compound  space group  system  theory  V/N [A^3/atom]
CsLaTe2  R3m, No. 160  -2.4% uniaxial strain along [11-20]  HSE06  43